Computed values

TASK on r2SCAN geometries predicts that zirconium-doped anatase TiO2 (I41/amd), 3.12% Ti-site substitution, 9.1×10²⁰ cm⁻³ (neutral dopants arranged periodically, fixed undoped r2SCAN cell, without spin-orbit interaction) (remark: not checked against measurements) has a change in VBM energy due to doping, with the host atom cores as reference of -0.011 eV, a spectral weight P_Km(k) of the valence band edge state of 99 %, a projection of the VBM state onto Zr of 0.1 %, a change in CBM energy due to doping, with the host atom cores as reference of 0.026 eV, a remaining spectral weight at the bottom of the conduction band of 97 % and a projection of the CBM state onto Zr of 0.5 %.
r²SCAN gives F-43m CdTe containing 2.3×10²⁰ cm⁻³ of Br_Te defects (1.56% of Te sites) (neutral dopant repeated periodically, cell clamped at the dopant-free r2SCAN+rVV10 lattice, SO coupling ignored) (remark: not checked against measurements) a change in VBM energy due to doping, with the host atom cores as reference of -0.025 eV, a spectral weight P_Km(k) of the valence band edge state of 97 %, a projection of the VBM state onto Br of 0.2 %, a change in CBM energy due to doping, with the host atom cores as reference of -0.062 eV, a remaining spectral weight at the bottom of the conduction band of 97 % and a projection of the CBM state onto Br of 0.6 %.
r2SCAN on r2SCAN+rVV10 geometries gives 2H-WSe2 (P63/mmc) with P on 2.08% of the Se sites (6.7×10²⁰ cm⁻³) (bulk layered crystal, periodic array of neutral dopants, at the undoped r2SCAN+rVV10 lattice, no spin-orbit coupling) (remark: not checked against measurements) a change in VBM energy due to doping, with the host atom cores as reference of 0.117 eV, a spectral weight P_Km(k) of the valence band edge state of 89 %, a projection of the VBM state onto P of 5.4 %, a change in CBM energy due to doping, with the host atom cores as reference of 0.033 eV, a remaining spectral weight at the bottom of the conduction band of 98 % and a projection of the CBM state onto P of 0.2 %.
r²SCAN gives GaSb (F-43m) at 6.25% O occupancy of the Sb site (1.1×10²¹ O atoms per cm³) (supercell with periodic neutral dopants, lattice constants from r2SCAN+rVV10 for the undoped host, 3m site, no spin-orbit) (remark: not checked against measurements; another form is close in energy, and other methods may prefer it; its carriers are neither clearly free nor bound) a change in VBM energy due to doping, with the host atom cores as reference of -0.207 eV, a spectral weight P_Km(k) of the valence band edge state of 75 % and a projection of the VBM state onto O of 1.8 %.
HSE06 on r2SCAN+rVV10 geometries gives W-site-doped 2H-WS2 (P63/mmc) with an atomic ratio V/(W + V) of 3.12% (5.7×10²⁰ cm⁻³) (layered bulk, neutral dopants in a periodic supercell, undoped r2SCAN+rVV10 lattice parameters, without SOC) (remark: not checked against measurements) a change in VBM energy due to doping, with the host atom cores as reference of 0.127 eV, a spectral weight P_Km(k) of the valence band edge state of 97 %, a projection of the VBM state onto V of 6.3 %, a change in CBM energy due to doping, with the host atom cores as reference of 0.034 eV, a remaining spectral weight at the bottom of the conduction band of 99 % and a projection of the CBM state onto V of 2.7 %.
r²SCAN predicts that titanium-doped rutile GeO2 (P42/mnm), 4.17% Ge-site substitution, 1.5×10²¹ cm⁻³ (neutral dopants arranged periodically, fixed undoped r2SCAN cell, without spin-orbit interaction) (remark: not checked against measurements) has a change in VBM energy due to doping, with the host atom cores as reference of -0.005 eV, a spectral weight P_Km(k) of the valence band edge state of 100 %, a projection of the VBM state onto Ti of 0.1 %, a change in CBM energy due to doping, with the host atom cores as reference of 0.180 eV, a remaining spectral weight at the bottom of the conduction band of 72 % and a projection of the CBM state onto Ti of 19 %.
HSE06 on r2SCAN+rVV10 geometries gives Mo-site-doped 2H-MoSe2 (P63/mmc) with an atomic ratio Os/(Mo + Os) of 4.17% (6.7×10²⁰ cm⁻³) (3D bulk layered phase, charge-neutral ordered dopants, undoped r2SCAN+rVV10 cell, mm2 dopant site, no spin-orbit) (remark: not checked against measurements; another form is close in energy, and other methods may prefer it) a change in VBM energy due to doping, with the host atom cores as reference of -0.080 eV, a spectral weight P_Km(k) of the valence band edge state of 86 %, a projection of the VBM state onto Os of 4.6 %, a change in CBM energy due to doping, with the host atom cores as reference of -0.053 eV, a remaining spectral weight at the bottom of the conduction band of 80 % and a projection of the CBM state onto Os of 7.4 %.
LAK on r2SCAN+rVV10 geometries gives S-site-doped 2H-MoS2 (P63/mmc) with an atomic ratio P/(S + P) of 1.56% (5.8×10²⁰ cm⁻³) (layered bulk, neutral dopants in a periodic supercell, undoped r2SCAN+rVV10 lattice parameters, without SOC) (remark: not checked against measurements) a change in VBM energy due to doping, with the host atom cores as reference of 0.073 eV, a spectral weight P_Km(k) of the valence band edge state of 96 %, a projection of the VBM state onto P of 2.4 %, a change in CBM energy due to doping, with the host atom cores as reference of 0.020 eV, a remaining spectral weight at the bottom of the conduction band of 98 % and a projection of the CBM state onto P of 0.2 %.
LAK on r2SCAN geometries gives InAlP2:Te (space group P-4m2) with Te substituting 6.25% of P, [Te_P] = 1.4×10²¹ cm⁻³ (ordered alloy, periodically repeated neutral dopants, lattice constants fixed at the undoped r2SCAN values, no SOC) (remark: not checked against measurements) a change in VBM energy due to doping, with the host atom cores as reference of -0.063 eV, a spectral weight P_Km(k) of the valence band edge state of 99 %, a projection of the VBM state onto Te of 7.0 %, a change in CBM energy due to doping, with the host atom cores as reference of -0.127 eV, a remaining spectral weight at the bottom of the conduction band of 89 % and a projection of the CBM state onto Te of 2.7 %.
r²SCAN predicts that titanium-doped Si3Ge (P-4m2) containing 7.5×10²⁰ cm⁻³ of substitutional Ti_Si (2.08% of that sublattice) (ordered alloy, periodic array of neutral dopants, site beside 2 Si and 2 Ge, at the undoped r2SCAN lattice, no spin-orbit coupling) (remark: not checked against measurements) has a change in VBM energy due to doping, with the host atom cores as reference of -0.121 eV, a spectral weight P_Km(k) of the valence band edge state of 88 %, a projection of the VBM state onto Ti of 14 %, a change in CBM energy due to doping, with the host atom cores as reference of 0.070 eV, a remaining spectral weight at the bottom of the conduction band of 87 % and a projection of the CBM state onto Ti of 1.3 %.
HSE06 on r2SCAN geometries predicts that F-43m BAs containing 5.7×10²⁰ cm⁻³ of Si_B defects (1.56% of B sites) (neutral dopants arranged periodically, fixed undoped r2SCAN cell, without spin-orbit interaction) (remark: not checked against measurements) has a change in VBM energy due to doping, with the host atom cores as reference of -0.025 eV, a spectral weight P_Km(k) of the valence band edge state of 100 %, a projection of the VBM state onto Si of 0.5 %, a change in CBM energy due to doping, with the host atom cores as reference of -0.086 eV, a remaining spectral weight at the bottom of the conduction band of 98 % and a projection of the CBM state onto Si of 2.7 %.
LAK on r2SCAN geometries predicts that wurtzite CdSe (P63mc) with Cl on 1.39% of the Se sites (2.4×10²⁰ cm⁻³) (periodic array of neutral dopants, at the undoped r2SCAN+rVV10 lattice, no spin-orbit coupling) (remark: not checked against measurements) has a change in VBM energy due to doping, with the host atom cores as reference of -0.024 eV, a spectral weight P_Km(k) of the valence band edge state of 98 %, a projection of the VBM state onto Cl of 0.1 %, a change in CBM energy due to doping, with the host atom cores as reference of -0.042 eV, a remaining spectral weight at the bottom of the conduction band of 99 % and a projection of the CBM state onto Cl of 0.5 %.
r²SCAN predicts that Zn-site-doped ZnO (P63mc, [V]/([V]+[Zn]) = 2.78%, N_V = 1.2×10²¹ cm⁻³) (neutral dopants arranged periodically, fixed undoped r2SCAN cell, without spin-orbit interaction) (remark: not checked against measurements) has a change in VBM energy due to doping, with the host atom cores as reference of -0.034 eV, a spectral weight P_Km(k) of the valence band edge state of 87 %, a projection of the VBM state onto V of 0.2 %, a valence band edge spin splitting (minority minus majority) of 0.003 eV, a change in CBM energy due to doping, with the host atom cores as reference of 0.003 eV and a remaining spectral weight at the bottom of the conduction band of 99 %.
r²SCAN predicts that In2O3 (Ia-3) doped with germanium to 4.8×10²⁰ cm⁻³ (1.56% of the indium sites) (r2SCAN cell dimensions of the dopant-free crystal, periodic neutral dopants on 6-coordinate sites with O ligands, local point group -3, spin-orbit effects excluded) (remark: not checked against measurements; another form is close in energy, and other methods may prefer it) has a change in VBM energy due to doping, with the host atom cores as reference of -0.006 eV, a spectral weight P_Km(k) of the valence band edge state of 95 %, a projection of the VBM state onto Ge of 0.0 %, a change in CBM energy due to doping, with the host atom cores as reference of -0.059 eV, a remaining spectral weight at the bottom of the conduction band of 99 % and a projection of the CBM state onto Ge of 1.1 %.
HSE06 on r2SCAN geometries gives ZnTe (F-43m) with Li on 6.25% of the Zn sites (1.1×10²¹ cm⁻³) (periodic array of neutral dopants, at the undoped r2SCAN+rVV10 lattice, no spin-orbit coupling) (remark: not checked against measurements) a change in VBM energy due to doping, with the host atom cores as reference of 0.085 eV, a spectral weight P_Km(k) of the valence band edge state of 98 %, a projection of the VBM state onto Li of 0.5 %, a change in CBM energy due to doping, with the host atom cores as reference of 0.150 eV, a remaining spectral weight at the bottom of the conduction band of 93 % and a projection of the CBM state onto Li of 0.3 %.
HSE06 on r2SCAN geometries gives F-43m InSb containing 4.5×10²⁰ cm⁻³ of N_Sb defects (3.12% of Sb sites) (neutral dopant repeated periodically, cell clamped at the dopant-free r2SCAN+rVV10 lattice, SO coupling ignored) (remark: not checked against measurements; the doped cell's gap is inverted; the doped cell is a semimetal) a change in VBM energy due to doping, with the host atom cores as reference of -0.034 eV, a spectral weight P_Km(k) of the valence band edge state of 93 %, a projection of the VBM state onto N of 0.9 %, a change in CBM energy due to doping, with the host atom cores as reference of -0.548 eV, a remaining spectral weight at the bottom of the conduction band of 64 % and a projection of the CBM state onto N of 3.4 %.
LAK on r2SCAN geometries predicts that F-43m InP containing 6.1×10²⁰ cm⁻³ of Hf_In defects (3.12% of In sites) (neutral dopant repeated periodically, cell clamped at the dopant-free r2SCAN+rVV10 lattice, SO coupling ignored) (remark: not checked against measurements; dopant states pin the Fermi level, so the carrier count is an estimate) has a change in VBM energy due to doping, with the host atom cores as reference of -0.094 eV, a spectral weight P_Km(k) of the valence band edge state of 93 %, a projection of the VBM state onto Hf of 1.8 %, a valence band edge spin splitting (minority minus majority) of 0.007 eV, a change in CBM energy due to doping, with the host atom cores as reference of 0.043 eV and a remaining spectral weight at the bottom of the conduction band of 97 %.
r²SCAN gives In2O3 (Ia-3) doped with arsenic to 9.5×10²⁰ cm⁻³ (3.12% of the indium sites) (r2SCAN cell dimensions of the dopant-free crystal, periodic neutral dopants on 6-coordinate sites with O ligands, local point group 1, spin-orbit effects excluded) (remark: not checked against measurements; another form is close in energy, and other methods may prefer it) a change in VBM energy due to doping, with the host atom cores as reference of -0.004 eV, a spectral weight P_Km(k) of the valence band edge state of 92 % and a projection of the VBM state onto As of 0.1 %.
LAK on r2SCAN geometries gives AlP (F-43m) with O on 1.56% of the P sites (3.8×10²⁰ cm⁻³) (periodic array of neutral dopants, at the undoped r2SCAN lattice, site symmetry 3m, no spin-orbit coupling) (remark: not checked against measurements) a change in VBM energy due to doping, with the host atom cores as reference of -0.008 eV, a spectral weight P_Km(k) of the valence band edge state of 95 %, a projection of the VBM state onto O of 0.2 %, a valence band edge spin splitting (minority minus majority) of 0.004 eV, a change in CBM energy due to doping, with the host atom cores as reference of 0.004 eV and a remaining spectral weight at the bottom of the conduction band of 84 %.